DFT results

[r2SCAN+rVV10] Al4Sb3As (P-43m), Cl on Sb's site, an ordered alloy: Bader charge on Cl for defect charge state q = +2 = -0.92 e, Bader charge on Cl for defect charge state q = 0 = -0.96 e
[PBE0-D3(BJ)//ωB97X-D3(BJ)] gas-phase dissociative ionization e⁻ + ZnMe(NMe2) → ZnMe + NMe2⁺ (rearranged) + 2 e⁻ (remark: not checked against measurements): reaction threshold energy from thermochemistry at 0 K = 8.69 eV
[r2SCAN+rVV10] bare TiN(100), band of the antisymmetric Hf-Cl stretch of Cl bonded to Hf and Ti (one mode per cell) at the reacting site after the step HfCl4 → HfCl3* + Cl*, 1.2 nm² cell (remark: not checked against measurements; the product may have lower forms): infrared band strength per cell for out-of-plane polarisation = 0.2 km/mol
[r2SCAN+rVV10] bare Ru(10-10) following chlorine adsorption, 1.1 × 10¹⁴ cm⁻² Cl added, 0.92 nm² surface cell (remark: its electronic state is in doubt; r2SCAN+rVV10's magnetism here may be an artefact; this method missed its lab check on level shifts): work function = 5.05 eV, ΔWF vs. unmodified surface = 0.19 eV